DFT results

formula & symmetry & method & formation energy [eV/atom] \\
\hline
MgZnAl2As2Te2 & P-421m & DFT (r2SCAN) & -0.65 \\
Fe2RhBO6 & Pna21 & r2SCAN+U & -1.75 \\